Simulation summary

Ge2BiSbS5 (R3m), +3% uniaxial strain along [1-100]
functional: rev-vdW-DF2
cell parameter a: 3.945 angstrom
unit-cell edge length c: 48.48 angstrom
crystal density: 4.951 g/cc
mean nearest-neighbour distance: 2.636 angstrom
smallest first-neighbour distance of bismuth: 2.701 angstrom
d_max from Bi to its first coordination shell: 3.009 angstrom

O8Si3Sn (P2/m)
functional: DFT (PBE)
cell parameter a: 4.352 angstrom
length of lattice vector b: 2.830 angstrom
unit-cell edge length c: 8.853 angstrom
crystal density: 5.040 g/cc
mean nearest-neighbour distance: 1.829 angstrom
lattice parameter β (conventional cell): 90.35 degrees

Hf2NiSi4Ti (Pm)
functional: r2SCAN meta-GGA
cell parameter a: 4.967 angstrom
length of lattice vector b: 3.719 angstrom
unit-cell edge length c: 6.914 angstrom
crystal density: 7.585 g/cc
mean nearest-neighbour distance: 2.449 angstrom
lattice parameter β (conventional cell): 99.20 degrees

iron diboride (FeB2) (Pnma), (010) biaxial strain, ε = +1%
functional: r2SCAN meta-GGA
cell parameter a: 4.840 angstrom
length of lattice vector b: 4.763 angstrom
unit-cell edge length c: 3.752 angstrom
crystal density: 5.948 g/cc
mean nearest-neighbour distance: 1.828 angstrom
smallest first-neighbour distance of boron: 1.731 angstrom

ClMn2P (R-3m), pressurized to 4.5 GPa
functional: DFT (PBE)
cell parameter a: 3.622 angstrom
unit-cell edge length c: 17.55 angstrom
crystal density: 4.406 g/cc
mean nearest-neighbour distance: 2.458 angstrom
smallest first-neighbour distance of phosphorus: 2.342 angstrom
d_max from P to its first coordination shell: 2.343 angstrom

Hf3O8Sn (P2/m), pressurized to 3 GPa
functional: DFT (PBE)
cell parameter a: 4.830 angstrom
length of lattice vector b: 3.215 angstrom
unit-cell edge length c: 9.659 angstrom
crystal density: 8.659 g/cc
mean nearest-neighbour distance: 2.082 angstrom
mean Sn-site bond distance (CN = 6): 2.088 angstrom

Na4O8SSe (F222), -2.4% uniaxial deformation along [100]
functional: r2SCAN meta-GGA
cell parameter a: 5.840 angstrom
length of lattice vector b: 10.00 angstrom
unit-cell edge length c: 12.48 angstrom
crystal density: 3.016 g/cc
mean nearest-neighbour distance: 1.781 angstrom
smallest first-neighbour distance of sodium: 2.292 angstrom

PZT 50/50 (Pb2ZrTiO6) (P4/mmm)
functional: DFT (PBEsol)
cell parameter a: 5.685 angstrom
unit-cell edge length c: 4.060 angstrom
crystal density: 8.220 g/cc
mean nearest-neighbour distance: 2.149 angstrom
smallest first-neighbour distance of lead: 2.842 angstrom
d_max from Pb to its first coordination shell: 2.858 angstrom